DFT results

SevenNet-l3i5 (machine-learned potential) run on GaMn₄C (I422) (remark: not the ground state; doubtful: it relaxed to a cell whose proportions differ from the given one's by over 8%) finished: lowest optical phonon at the zone centre (negative if imaginary) = -129.6 cm⁻¹
DFT (PBEsol) run on Hg₃ZnS₃Te (Pmn2₁) finished: energy of formation = -0.3 eV per atom
r2SCAN meta-GGA run on Al₅Ba (P6/mmm), at the lattice parameters of BaGa₅ finished: resistivity times mean free path, ρλ (along c) = 30.12 10⁻¹⁶ Ω m²
DFT (PBEsol) run on GaAg₃Ba₂ (Pmm2) finished: energy of formation = -0.3 eV per atom
DFT (PBEsol) run on PdNbGe (P6₃mc) (remark: doubtful) finished: resistivity from phonons at 300 K (in the basal plane) = 177.2 μΩ cm, resistivity from phonons at 300 K (along c) = 93.41 μΩ cm, electron-phonon coupling constant λ = 0.911, electrons' mean free path at 300 K = 1.454 nm
HSE06+D3(BJ) run on PtSSe (P-3m1) (remark: doubtful: it relaxed to a cell whose proportions differ from the given one's by over 8%) finished: density of states within about 0.2 eV of the Fermi level = 0.062 states/eV per atom
HSE06 hybrid DFT run on NiTe (R-3m) finished: density of states within about 0.2 eV of the Fermi level = 0.529 states/eV per atom, mean Fermi velocity = 6.460 10⁵ m/s
r2SCAN meta-GGA run on MoZnN₂ (P6₃/mmc), ε_biax = -1.5% in the (10-10) plane finished: lowest optical phonon at the zone centre (negative if imaginary) = 81.28 cm⁻¹
B3LYP run on Zn₃Se₂Te (Imm2) finished: volume = 26 Å³ per atom
DFT (PBEsol) run on MgAs2 (I4122), +3.6% shear strain between [110] and [001] finished: lowest optical phonon at the zone centre (negative if imaginary) = 73.30 cm⁻¹, mean lattice thermal conductivity at 300 K = 3.945 W/(m K), lattice thermal conductivity across the c axis at 300 K = 3.298 W/(m K), lattice thermal conductivity along the c axis at 300 K = 5.241 W/(m K), mean lattice thermal conductivity at 300 K with a single isotope of each element = 3.969 W/(m K)
DFT (PBEsol) run on GaMn₂Ti (Fm-3m) (remark: doubtful) finished: computed band gap = 0.0 eV
r2SCAN meta-GGA run on MgCdSTe (Pmm2), -1.5% biaxial strain in the (001) plane finished: volume = 29 Å³ per atom
r2SCAN meta-GGA run on wurtzite BAs (P6₃mc) finished: shear modulus (Hill average) = 138.7 GPa, Young's modulus (Hill average) = 314.1 GPa, elastic constant C11 = 345.9 GPa, elastic constant C12 = 55.07 GPa, elastic constant C13 = 22.69 GPa, elastic constant C33 = 388.7 GPa [observed: BAs (cubic, F-43m): Young's modulus = 388 GPa (single crystal); BAs (zincblende, F-43m): shear modulus = 128 GPa (single crystal, averaged)]
HLE17 run on In₂Sr₂Si₂PN₅ (P1) finished: hole mass (harmonic mean over directions) = 1.925 m_e
r²SCAN+rVV10 run on PdV₅ (Cmmm) finished: volume = 13 Å³ per atom
SevenNet-0 (machine-learned potential) run on La3GdY4Bi4 (C2/m) finished: volume = 31 Å³ per atom